Simulation summary

r2SCAN+rVV10 predicts that Y6InSi2Te3 (C2/m) has a main component Vzz of the EFG tensor at In of 12.3 ×10²¹ V/m², a η of the EFG at In of 0.91, a magnitude of the In quadrupole coupling constant of 230 MHz, a highest ν_NQR(In) of 35.6 MHz, a main component Vzz of the EFG tensor at Si of 0.45 ×10²¹ V/m² and a η of the EFG at Si of 0.16.

r2SCAN gives K2Na(O2)4 (#2) a main component Vzz of the EFG tensor at K of 0.62 ×10²¹ V/m², a η of the EFG at K of 0.71, a magnitude of the K quadrupole coupling constant of 0.908 MHz, a highest ν_NQR(K) of 0.490 MHz, a main component Vzz of the EFG tensor at Na of 0.58 ×10²¹ V/m² and a η of the EFG at Na of 0.70.

r2SCAN predicts that CoCuZnGa (#99) has a main component Vzz of the EFG tensor at Co of -1.85 ×10²¹ V/m², a η of the EFG at Co of 0.01, a magnitude of the Co quadrupole coupling constant of 18.8 MHz, a highest ν_NQR(Co) of 4.03 MHz, a main component Vzz of the EFG tensor at Cu of -2.44 ×10²¹ V/m² and a η of the EFG at Cu of 0.38.

r2SCAN+rVV10 predicts that C20H34N4O4S2 (#2) has a main component Vzz of the EFG tensor at S of 17.4 ×10²¹ V/m², a η of the EFG at S of 0.83, a magnitude of the S quadrupole coupling constant of 29.2 MHz and a highest ν_NQR(S) of 16.2 MHz.

r2SCAN+U predicts that BaTb2NiO5 (#71) has a main component Vzz of the EFG tensor at Ba of -10.8 ×10²¹ V/m², a η of the EFG at Ba of 0.80, a magnitude of the Ba quadrupole coupling constant of 61.5 MHz, a highest ν_NQR(Ba) of 33.9 MHz, a main component Vzz of the EFG tensor at Ni of -13.1 ×10²¹ V/m² and a η of the EFG at Ni of 0.04.

r2SCAN+rVV10 predicts that CH6ClNO (#57) has a main component Vzz of the EFG tensor at C of 4.04 ×10²¹ V/m², a η of the EFG at C of 0.03, a main component Vzz of the EFG tensor at O of 25.1 ×10²¹ V/m², a η of the EFG at O of 0.80, a magnitude of the O quadrupole coupling constant of 15.5 MHz and a highest ν_NQR(O) of 4.24 MHz.

r2SCAN predicts that AcGaHfO5 (#15) has a main component Vzz of the EFG tensor at Hf of -28.9 ×10²¹ V/m², a η of the EFG at Hf of 0.26, a magnitude of the Hf quadrupole coupling constant of 2352 MHz and a highest ν_NQR(Hf) of 500 MHz.

r2SCAN predicts that Zr2VPdN (#123) has a main component Vzz of the EFG tensor at Zr of -12.6 ×10²¹ V/m², a η of the EFG at Zr of 0.25, a magnitude of the Zr quadrupole coupling constant of 53.4 MHz, a highest ν_NQR(Zr) of 15.8 MHz, a main component Vzz of the EFG tensor at V of -11.1 ×10²¹ V/m² and a η of the EFG at V of 0.00.